First-principles data

## C6H13NO2 [P1]
r²SCAN+rVV10 results
energy separation between the two highest valence bands: 0.02 eV

## Lu$_3$O$_4$Br [Cmcm]
r2SCAN results
energy separation between the two highest valence bands: 0.00 eV

## Cs3KS4 [Immm]
r²SCAN+rVV10 results
energy separation between the two highest valence bands: 0.04 eV

## C$_4$H$_7$N$_7$O$_4$ [P$\bar{1}$]
r²SCAN+rVV10 results
energy separation between the two highest valence bands: 0.00 eV

## RbAlF$_4$ (rubidium tetrafluoroaluminate) [P4/mbm]
r2SCAN results
energy separation between the two highest valence bands: 0.00 eV

## K$_4$HgAs$_2$ [R$\bar{3}$m]
r²SCAN+rVV10 results
energy separation between the two highest valence bands: 0.00 eV

## Mg$_2$OS [Pmmn]
r2SCAN results
energy separation between the two highest valence bands: 0.36 eV

## orthorhombic RbK2MgCl5 [#71]
r²SCAN+rVV10 results
energy separation between the two highest valence bands: 0.09 eV

## Na2TbHoS4 [P2/m]
r2SCAN results
energy separation between the two highest valence bands: 0.00 eV

## LaCoN$_3$ [C2/m]
r2SCAN results
energy separation between the two highest valence bands: 0.45 eV

## CdSb$_2$S$_4$ [C2/m]
r²SCAN+rVV10 results
energy separation between the two highest valence bands: 0.13 eV

## RbNa$_2$PSe$_4$ [P$\bar{4}$2$_1$c]
r²SCAN+rVV10 results
energy separation between the two highest valence bands: 0.10 eV

## PrNdCu$_2$O$_2$S$_2$ [P4mm]
r2SCAN results
energy separation between the two highest valence bands: 0.00 eV

## Cs$_2$KIF$_8$ [I$\bar{4}$m2]
r2SCAN results
energy separation between the two highest valence bands: 0.73 eV

## C$_7$H$_{16}$ClNO$_4$ [P2$_1$]
r²SCAN+rVV10 results
energy separation between the two highest valence bands: 0.00 eV

## KCd4AsP2 [R-3m]
r²SCAN+rVV10 results
energy separation between the two highest valence bands: 0.00 eV

## C$_4$H$_{12}$N$_2$O$_{13}$Sr$_2$ [P$\bar{1}$]
r²SCAN+rVV10 results
energy separation between the two highest valence bands: 0.05 eV

## Rb$_2$S$_5$ (dirubidium pentasulfide) [P2$_1$2$_1$2$_1$]
r²SCAN+rVV10 results
energy separation between the two highest valence bands: 0.00 eV

## Fr$_2$RaP$_2$O$_6$ [R$\bar{3}$m]
r2SCAN results
energy separation between the two highest valence bands: 0.58 eV

## terlinguaite (Hg$_2$OCl)
r2SCAN results
energy separation between the two highest valence bands: 0.19 eV

## SnP$_4$O$_{11}$ [Cmce]
r2SCAN results
energy separation between the two highest valence bands: 0.00 eV

## BaBi$_2$S$_4$ [P$\bar{6}$]
r²SCAN+rVV10 results
energy separation between the two highest valence bands: 0.00 eV

## SrLa$_2$Se$_4$ [Fd$\bar{3}$m]
r²SCAN+rVV10 results
energy separation between the two highest valence bands: 0.00 eV

## Cd$_2$TiO$_4$ [Fd$\bar{3}$m]
r2SCAN results
energy separation between the two highest valence bands: 0.00 eV

## C$_7$H$_9$FO$_3$ [P2$_1$2$_1$2$_1$]
r²SCAN+rVV10 results
energy separation between the two highest valence bands: 0.00 eV

## TlIn(CO$_3$)$_2$ [C2/c]
r2SCAN results
energy separation between the two highest valence bands: 0.00 eV

## RhSF [P2$_1$/c]
r2SCAN results
energy separation between the two highest valence bands: 0.00 eV

## NaTbSeS [R3m]
r2SCAN results
energy separation between the two highest valence bands: 0.00 eV

## chalcopyrite silver thioaluminate
r2SCAN results
energy separation between the two highest valence bands: 0.23 eV

## Sr$_2$ZnHfS$_5$ [Cmc2$_1$]
r2SCAN results
energy separation between the two highest valence bands: 0.00 eV

## CaCN2 [P21/c]
r2SCAN results
energy separation between the two highest valence bands: 0.00 eV

## LaCuSnTeSe2 [Cmcm]
r²SCAN+rVV10 results
energy separation between the two highest valence bands: 0.00 eV